First-principles data

Compound & Space group & System & Theory & Remark & Surface energy σ [J m⁻²] \\
\hline
(110)-oriented monoclinic Zr-Co-Ga compound Zr$_{2}$CoGa surface & P2$_{1}$/m, No. 11 & 9.1-Å-thick slab & r2SCAN+rVV10 & doubtful: it includes the strain energy of another functional's geometry & 2.3 \\
(100)-oriented CrB-type ScSi surface & Cmcm, No. 63 & 4.0-Å-thick slab & PET-MAD-S 1.6 (machine-learned potential) & - & 1.9 \\
(110)-oriented tetragonal La-Ag-Zn compound La$_{5}$AgZn$_{4}$ surface & P4/mmm, No. 123 & 7.9-Å-thick slab & DFT-PBEsol & doubtful: the cells may differ in a second way, such as a distortion that only some of them made, so their differences needn't come from the stated change & 0.9 \\
tetragonal indium gallium telluride (In$_{3}$Ga$_{2}$Te$_{5}$) & I4/mmm, No. 139 & (110) slab, 9.1-Å-thick slab & DFT (r2SCAN) & - & 0.2 \\
(110)-oriented tetragonal BeCN$_{2}$ surface & I-42d, No. 122 & 5.4-Å-thick slab & DFT (r2SCAN) & - & 0.3 \\
(001)-oriented orthorhombic Mo-Ru-Al compound MoRu$_{6}$Al$_{5}$ surface & Immm, No. 71 & 19.0-Å-thick slab & HISS & doubtful: it includes the strain energy of another functional's geometry & 2.6 \\
(100)-oriented tetragonal Y-Zn-Ga compound YZn$_{2}$Ga$_{2}$ surface & I4/mmm, No. 139 & 10.1-Å-thick slab & SevenNet-0 (machine-learned potential) & doubtful: the cells may differ in a second way, such as a distortion that only some of them made, so their differences needn't come from the stated change & 0.8 \\
(10-11)-oriented rhombohedral Ag-In compound Ag$_{4}$In surface & R-3m, No. 166 & 5.1-Å-thick slab & DFT (r2SCAN) & - & 0.7 \\
(010)-oriented monoclinic Ag$_{2}$CdSiSSe$_{3}$ surface & Cm, No. 8 & 4.1-Å-thick slab & r2SCAN+D3(BJ)-ATM & - & 0.5 \\
trigonal scandium hafnium tin carbide (Sc$_{3}$HfSn$_{2}$C$_{2}$) & P3m1, No. 156 & (11-20) slab, 8.3-Å-thick slab & DFT (r2SCAN) & - & 1.8 \\
(10-10)-oriented hexagonal Nb-Ir-In compound NbIrIn surface & P-62m, No. 189 & 13.3-Å-thick slab & DFT (LDA) & doubtful: it includes the strain energy of another functional's geometry & 2.4 \\
Na4AgI5 & R-3m & (11-20) surface, 8.9 Å film & DFT (r2SCAN) & - & 0.2 \\